Calculations on monoclinic ordered Mg₀.₅Cd₀.₂₅Zn₀.₂₅S [Cm] (ordered Cm structure) with r²SCAN yield an electron effective mass of 0.22 electron masses. Calculations on trigonal SrCa₂Te₃ [P-3m1] with HSE06 yield a theoretical smallest direct gap of 3.375 eV and a median energy of the optical transitions of 5.846 eV. With r²SCAN, we obtain for tetragonal MgCoC₄N₄Se₄ [I-4] (remark: doubtful: it includes the strain energy of another functional's geometry) a formation energy of 0.04 eV per atom. Experimentally, Co3Pt (phase not stated) has a magnetic anisotropy constant of 2 MJ/m³ (chemically ordered). Calculations on hexagonal Co₃Pt [P-6m2] with PBEsol yield a density of states within about 0.2 eV of the Fermi level of 0.923 states/eV per atom, a mean Fermi velocity of 3.344 10⁵ m/s, a spin polarisation near the Fermi level of -63.56 %, a largest spin moment on one atom of 1.740 μB, a magnetocrystalline anisotropy (positive for an easy axis) of 0.241 meV/atom and a magnetocrystalline anisotropy per volume (positive for an easy axis) of 3.252 MJ/m³.